Simulation summary

r2SCAN gives a (001) film of PtNi2 (about 11 Å thick, with Fe for the outermost Ni) a density of states N(E) averaged over approximately EF ± 0.2 eV of 0.976 states/eV per atom, a spin polarization ratio near the Fermi energy of -77.83 % and a largest on-site spin moment of 3.420 μ_B.
PBEsol gives GaIr4La2Si3 (C222) a unit-cell parameter a of 5.901 angstrom, a unit cell dimension b of 5.902 angstrom and a unit-cell parameter c of 10.05 angstrom.
PBEsol predicts that Pt6CrV (P4/mmm) has a magnetization M of 0.5 μB per atom.
HSE06 gives SnAg(100) (I4/m) (10.6 Å film) (remark: doubtful: it includes the strain energy of another functional's geometry) a surface formation energy of 0.5 J m⁻².
MACE-MPA-0 (machine-learned potential) gives neutral antisite In on the Sb sublattice (In_Sb) (site 5 of 8) in AlGa6InSb8 (P1) (32-atom cell, from the pure elements) an E_f of 1.0 eV.
r2SCAN+rVV10 gives Sn2CaK2S4(010) (C2/m) (4.0 Å film) a valence band maximum below the vacuum level of 4.7 eV.
HSE06 gives CdTlSbCl6(11-20) (P312) (10.2 Å film) a calculated band gap of 4.3 eV.
HSE06 predicts that the (100) surface of BaMgAu2Zn (I-4m2) (4.3 Å film) has a calculated band gap of 0.0 eV.
HSE06 gives a neutral Sr interstitial in Cs2SrMnBr6 (P-3m1) (30-atom cell, from the pure elements) (remark: doubtful: it includes the strain energy of another functional's geometry) an E_f of 2.0 eV.
r2SCAN predicts that eta-Sn4Au(001) (Ccce) (9.8 Å film) has an electron work function of 4.4 eV.
HSE06 gives BaSrHgSn (F-43m) a calculated widest band gap in the vicinity of the Fermi level of 0.471 eV and a calculated gap between the highest occupied and lowest unoccupied levels of 0.471 eV.
PBEsol predicts that a neutral N vacancy (V_N) (site 7 of 8) in Al4GaIn3N8 (P3m1) (48-atom cell, from the pure elements) has an E_f of 1.6 eV.
r2SCAN+rVV10 gives Zn2HgMg2Te5(100) (Imm2) (6.7 Å film) a valence band maximum below the vacuum level of 5.5 eV.
PBEsol gives a (001) film of In2IrSr (about 8 Å thick) an electron work function of 3.8 eV.
AM05 gives a Ca substitutional on Ba (Ca_Ba) in SnMgBaAs2 (Cc) (1 in 6) a density of states N(E) averaged over approximately EF ± 0.4 eV of 0.137 states/eV per atom.
r2SCAN gives Ni substituting for Si in Hf2ZnSi (P-1) (1 in 8) a unit-cell parameter a of 3.735 angstrom, a unit cell dimension b of 5.327 angstrom, a unit-cell parameter c of 7.552 angstrom, a mean dopant–neighbour distance over the 9 closest atoms of 2.665 angstrom and a relative change in mean atomic volume of -0.135 %.
r2SCAN+SOC gives GaRu3Sc4 (R-3m) a calculated band gap of 0.0 eV.
PBEsol predicts that a Zr substitutional on Hf (Zr_Hf) in TiHfP (P31m) (1 in 9) has a substitution energy of -0.2 eV.
PET-OMat-S (machine-learned potential) gives Co4VTi3 (P4/mmm) an atomic volume of 13 Å^3/atom.
HSE12s gives IrGeSe (P21) a calculated band gap of 1.3 eV.
PBEsol gives ZrSnBr6(11-20) (R-3) (6.8 Å film) a calculated band gap of 2.4 eV.
PET-OMat-S (machine-learned potential) gives a neutral Ge vacancy (V_Ge) (site 2 of 3) in SnGe (P-1) (24-atom cell, Ge-rich) an E_f of 1.4 eV.
HSE06 gives a neutral N vacancy in MgSc3N (Pm-3m) (35-atom cell) a density of states N(E) averaged over approximately EF ± 0.4 eV of 0.485 states/eV per atom.
HSE06 predicts that AgZnGaSe3 (P1) has a unit-cell parameter a of 13.62 angstrom, a unit cell dimension b of 4.027 angstrom, a unit-cell parameter c of 5.952 angstrom, a mass density of 5.421 g/cc, an average distance from each atom to its closest neighbor of 2.451 angstrom and a mean separation ⟨d⟩ between gallium and its 4 closest neighbors of 2.438 angstrom.
r2SCAN+rVV10+SOC gives a Zr substitutional on Sc (Zr_Sc) (16-fold site) in Pt7Sc3Si4 (P-1) (1 in 6) a density of states N(E) averaged over approximately EF ± 0.4 eV of 0.470 states/eV per atom.
r2SCAN predicts that a neutral K vacancy (V_K) (site 2 of 3) in Au2K3CsSb2 (Pm) (32-atom cell, from the pure elements) has an E_f of 1.3 eV.
HISS predicts that a (11-20) film of TlYGeBr6 (about 14 Å thick (on the ordered crystal's own axes)) has a calculated band gap of 4.4 eV.
HSE06 predicts that AlMo2C(11-20) (R3m) (9.0 Å film) has a density of states N(E) averaged over approximately EF ± 0.2 eV of 0.495 states/eV per atom.
PBEsol gives CoLaGeN(100) (P4/nmm) (9.6 Å film) a surface formation energy of 1.6 J m⁻².
PBEsol predicts that a neutral O vacancy (Vac_O) (1-fold site) in VCdO3 (Pnma) (40-atom cell, from the pure elements) has an E_f of 4.5 eV.
PBEsol predicts that a (111) film of Ni6Zn2N (about 12 Å thick (on the ordered crystal's own axes), with Cu for the outermost Ni) has an electron work function of 5.0 eV.
HSE06 gives the (001) surface of Fe5Co6Si (Immm) (5.9 Å film) (remark: doubtful: it includes the strain energy of another functional's geometry) a surface formation energy of 2.8 J m⁻².